According to rev-vdW-DF2, tmm adsorbed on Ru(0001) (tmm: trimethylenemethane) has a net Bader charge on the adsorbate of -0.40 e, a work function change on adsorption (one adsorbate per 1.02 nm²) of -0.58 eV and a highest harmonic wavenumber of the adsorbate of 3047 cm-1.